Calculated properties

the gas-phase dissociative electron attachment e⁻ + InMe(CF3) → InMe + CF3⁻ | PBE0-D3(BJ)//ωB97X-D3(BJ) (remark: not checked against measurements) | thermochemical reaction threshold ΔE(0 K): -0.36 eV
gas-phase dissociative electron attachment e⁻ + Ni(CO)2(SMe2) → Ni(CO)2⁻ + Me2S | r2SCAN-D4//ωB97X-D3(BJ) (remark: not checked against measurements; the double hybrid and the other functionals disagree) | thermochemical reaction threshold ΔE(0 K): 0.58 eV
gas-phase electron-impact dissociative ionization e + InFCl → InF⁺ + Cl + 2e | r2SCAN-D4//ωB97X-D3(BJ) (remark: not checked against measurements) | thermochemical reaction threshold ΔE(0 K): 11.81 eV
gas-phase dissociative ionization e⁻ + SeH(vinyl) → SeH⁺ + C2H3 + 2 e⁻ | r2SCAN-D4//ωB97X-D3(BJ) (remark: not checked against measurements) | thermochemical reaction threshold ΔE(0 K): 12.79 eV
gas-phase dissociative electron attachment e⁻ + Mo(NMe2)4 → Mo(NMe2)3⁻ + NMe2 | PBE0-D3(BJ)//ωB97X-D3(BJ) (remark: not checked against measurements) | thermochemical reaction threshold ΔE(0 K): 2.64 eV
dissociative electron capture by gaseous Nb(OH)$_2$ to form the Nb(OH)⁻ anion and neutral OH | B2GP-PLYP-D3(BJ)//ωB97X-D3(BJ) (remark: not checked against measurements) | thermochemical reaction threshold ΔE(0 K): 5.00 eV
gas-phase dissociative electron attachment e⁻ + GeCpCl3 → GeCl3⁻ + Cp | r2SCAN-D4//ωB97X-D3(BJ) (remark: not checked against measurements) | thermochemical reaction threshold ΔE(0 K): -1.40 eV
dissociative electron capture by gaseous CH$_2$ClBr to give CH$_2$Cl⁻ and atomic bromine | B2GP-PLYP-D3(BJ)//ωB97X-D3(BJ) (remark: not checked against measurements) | thermochemical reaction threshold ΔE(0 K): 2.08 eV